DFT results

When YIrGe2 (Immm) is calculated with r2SCAN meta-GGA, the field gradient Vzz (Ir) is -15.4 ×10²¹ V/m², the field gradient's asymmetry (Ir) is 0.75, the quadrupole coupling size (Ir) is 305 MHz and the highest NQR line (Ir) is 166 MHz.

We ran r2SCAN meta-GGA on Y4IrIn (F-43m) and found that its field gradient Vzz (Ir) is 28.6 ×10²¹ V/m², its field gradient's asymmetry (Ir) is 0.00, its quadrupole coupling size (Ir) is 564 MHz and its highest NQR line (Ir) is 282 MHz.